Within HSE06, Sc(Zr) (site 1 of 2) in Zr3Ir2NiZn2Ga in Cm (substituted fraction x = 1/9) is found to have a substitutional energy of 0.01 eV.
Within MACE-MPA-0 (machine-learned potential), Al substituting for Co (next to 8 Co, 2 Nb and 2 W) in TiNbWCo9 in Amm2 (1 in 18) is found to have a substitutional energy of -0.16 eV.
Within SCAN+rVV10, RbScO2 in I-42d is found to have a hole effective mass m_h* harmonically averaged over directions of 1.997 m_0.
Within HSE06, CaBiO2I in I4mm is found to have a theoretical largest energy gap near the Fermi level of 2.824 eV and a theoretical E_LUMO − E_HOMO of 2.824 eV.
the Ru2Al3(110) surface in I4/mmm (thickness t = 4.3 Å) was studied in optB88-vdW (remark: doubtful: it includes the strain energy of another functional's geometry), where its E_surf equals 2.17 J/m2.
Mn(Ru) (14-fold site) in Ru2PtNiAl4 in P4mm (substituted fraction x = 1/8) was studied in PBEsol, where its spin polarization near E_F equals -9.06 % and its maximum site-projected spin moment equals 2.760 Bohr magnetons.
Within r2SCAN, the CaY5Se6(010) surface in C2/m (thickness t = 12.1 Å) is found to have a work function of 2.75 eV.
Cu(i)⁰ in Pb6SnS7 in Immm (28-atom simulation cell, with respect to the elemental phases) was studied in AM05 (remark: doubtful), where its formation energy equals 1.14 eV.
Ti(Ge)⁰ (next to 5 Ge, 2 Mo and 3 Ti) in TiMo2Ge6 in C222 (36 atoms per supercell) was studied in r2SCAN, where its mean outward relaxation of the nearest neighbours around the defect equals 0.001 Å and its greatest distance moved by any host atom equals 0.106 Å.
Cu(Ni) in Ba2IrNiO6 in Fm-3m (substituted fraction x = 1/4) was studied in TASK, where its cell spin magnetic moment equals 19 Bohr magnetons and its maximum site-projected spin moment equals 1.754 Bohr magnetons.
Within BEEF-vdW, Al(Pb) (next to 6 Te) in Pb3Sn3SeTe5 in P2/m (substituted fraction x = 1/6) is found to have a substitutional energy of 0.90 eV.
The (101) surface of U2BiN2 in I4/mmm (3.7 Å film) was studied in PBEsol, where its average nearest-neighbour interatomic distance equals 2.330 Å, its geometric slab thickness excluding atomic radii equals 1.925 Å and its shortest nearest-neighbor distance equals 2.144 Å.
A neutral Ir vacancy in YIrInGa4 in P4/mmm (28-atom cell) was studied in r2SCAN, where its mean outward relaxation of the nearest neighbours around the defect equals -0.103 Å and its greatest distance moved by any host atom equals 0.105 Å.
PbCd2SeTe2 in Cm was studied in PBEsol, where its hole effective mass m_h* harmonically averaged over directions equals 0.615 m_0.
Within SevenNet-l3i5 (machine-learned potential), ordered Cd0.25Zn0.75O in I-42m is found to have a heat of formation of -1.31 eV atom⁻¹.
Within HSE06, Rh(Ga)⁰ (12-fold site) in Rh2Ga5 in P-1 (28 atoms per supercell) is found to have a density of electronic states g(E) within roughly 0.4 eV on either side of the Fermi level of 0.203 states/eV per atom.